| compound | symmetry | theory | remark | energy of mixing from CsBr2 and CsI2 in the C2/m structure [meV/atom] |
|---|---|---|---|---|
| Cs2IBr3 | Cm | CAM-B3LYP | doubtful: the cell and its end members may not have kept one structure | -53.08 |